compound; space group; system; method; remark; result
HfTiSi2C4; P3m1; +3% biaxial strain in the (0001) plane; DFT-PBE; -; mean atomic volume 13.1 Å^3/atom
TiTaC₂; No. 59; +0.8% uniaxial strain along [100]; DFT-r2SCAN; -; mean atomic volume 10.7 Å^3/atom
ReMoS₄; -; nanosheet, -0.8% uniaxial strain in its plane, at right angles to a shortest lattice vector; PBE+rVV10L; -; WF 4.47 eV
SbSeS; No. 12; -; PET-OMat-S+D3(BJ) (machine-learned potential); without LO-TO splitting; maximum zone-center phonon frequency (no LO-TO splitting) 455 cm-1
Ru₃RhN; No. 221; -; DFT-PBEsol; -; DOS near E_F (about ±0.2 eV) 0.993 states/eV per atom
Zr₂Nb₃C₂N₃; No. 160; at 12 GPa; DFT-r2SCAN; -; DOS near E_F (about ±0.2 eV) 0.314 states/eV per atom
In₄TeSe₂S; No. 156; -; PBE+D3(BJ); -; "single-crystal elastic constant C33 36.85 GPa; single-crystal elastic constant C44 8.31 GPa"
NbMo₂CrN₄; No. 10; +3% biaxial strain in the (100) plane, other dimensions held; AM05; doubtful; DOS near E_F (about ±0.2 eV) 0.579 states/eV per atom